Calculated properties

PBEsol + dilute-defect thermodynamics with r2SCAN vibrations predicts that interstitial vanadium in Si2 V1 (P6_222, #180) (interstitial void site, not a split interstitial, lowest-energy configuration found) (remark: not checked against measurements) has a log10 ceq (per lattice site) at 400 °C, stoichiometric composition of -39.0, a log10 ceq (per lattice site) at 400 °C, Si-rich by 0.2 at.% of -51.2 and a log10 ceq (per lattice site) at 400 °C, V-rich by 0.2 at.% of -30.9.